Calculated properties

Task: estimate the HSE06 hybrid DFT result for Nb₃LiO₈ (P2₁/c).
Answer: ε(0) 35
Experimentally, it has a static permittivity of 34 (ceramic, at microwave frequency).

Q: What does r2SCAN meta-GGA give for CsSbS₂ (P2₁/c)?
A: The ε(0) is 15.

Task: estimate the r2SCANh result for KHoO2 (R-3m).
Answer: ε(0) 13

Task: estimate the r2SCAN0 result for Ga₃LiCs₂F₁₂ (R-3m).
Answer: ε(0) 9

Q: What does r2SCAN+U, with HSE06's ε∞ give for WYO₄ (Cmmm)?
A: The ε(0) is 45.

Q: What does r2SCAN meta-GGA give for GeSiS₃ (P2₁/c)?
A: The ε(0) is 9.

Q: What does r2SCANh give for TiGa₄O₈ (C2/m)?
A: The ε(0) is 30.

Task: estimate the HSE06 hybrid DFT result for ZnBaO₂ (P3₁21).
Answer: ε(0) 14

Q: What does r2SCAN meta-GGA give for BiLaO₃ (R3c)?
A: The ε(0) is 23.

Q: What does PBE0 give for PbCs₆F₈ (R-3)?
A: The ε(0) is 12.

Task: estimate the r2SCAN meta-GGA result for perovskite HfCaO₃.
Answer: ε(0) 29

Task: estimate the HSEsol result for zinc-blende MgS.
Answer: ε(0) 6
When MgS (rock salt, Fm-3m) is measured, the static permittivity is 11.

Q: What does B3LYP give for GaPO4 (C2221)?
A: The ε(0) is 4.
In the lab, GaPO4 (alpha-quartz type, P3121) shows a static permittivity of 6.6 (single crystal, along c, 298 K, clamped).

Task: estimate the r2SCAN+rVV10 result for ZnSrF₄ (Cmc2₁).
Answer: ε(0) 10

Q: What does r2SCAN+U, with HSE06's ε∞ give for KGe2V3O9 (P63/mmc)?
A: The ε(0) is 9.

Q: What does r2SCANh give for Zn₂CdS₃ (Cc)?
A: The ε(0) is 9.